Computed values

Compound, System, Method, Remark, Result
amorphous SiO2 with 4.1 OH groups per square nanometer, "reaction O-H* + SiH(NMe2)3 → O-SiH(NMe2)2* + HNMe2 (first ligand exchange), 1.45 nm² cell", RPBE//r²SCAN+rVV10, r2SCAN+rVV10 missed its lab check on barriers; a higher saddle may lie on the way; a lower path may exist; one patch of a glass that a learned potential made; the saddle covers only a later part of the step, transition-state energy relative to the adsorbed state 0.50 eV; ETS relative to separated reactants 0.66 eV; reverse activation energy from the adsorbed products 1.01 eV; effective energy barrier including the desorption step (largest climb from any state to any later state) 0.66 eV
non-crystalline Si2N2O, "reaction Si-O + HF → Si-F + H-O of one molecule with one Si-O bond, at the bond with the lowest transition state found", r²SCAN on r²SCAN+rVV10 geometries, "barely checked against measurements; a learned potential made the glass; probably about 0.2 eV too low, to judge by coupled cluster on molecules; the molecule may have easier ways to react; the attacked bond doesn't fully break", barrier to reaction from the molecule's energetically most favourable state beside the bond 0.62 eV
H-covered 3C-SiC(001)-2×1, "reaction CH3(g) + H* → CH4(g) (abstraction by a radical) at a surface Si atom, 1.52 nm² cell", rev-vdW-DF2//r²SCAN+rVV10, r2SCAN+rVV10 missed its lab check on barriers, transition-state energy relative to the adsorbed state 0.09 eV; ETS relative to separated reactants -0.06 eV; reverse activation energy from the adsorbed products 1.12 eV; effective energy barrier including the desorption step (largest climb from any state to any later state) 0.10 eV
Cu2O(100) with 5.6 bridging OH/nm² (model of native copper oxide), "reaction butanal → C4H7O* + H* (as an enolate), 1.43 nm² cell", optB88-vdW//r²SCAN+rVV10, r2SCAN+rVV10 missed its lab check on barriers; a lower path may exist, ΔE‡ (from the adsorbed state) 1.57 eV; ETS relative to the separated reactants 0.81 eV